First-principles data

Task: estimate the vdW-DF-C09 result for SnSi3O8 in #1 (remark: doubtful: it includes the strain energy of another functional's geometry).
Answer: alloy formation enthalpy from the I-4 parent compounds SnO2 and SiO2 9.607 meV/atom